PBEsol, with the gap widened to HSE06's run on CdHg2MgGe2Si2P8 [P-4, No. 81], carriers: holes finished: electronic part of the relative permittivity after widening the bandgap to that of HSE06 = 10.0, static dielectric constant with the band gap corrected to the HSE06 value = 13.0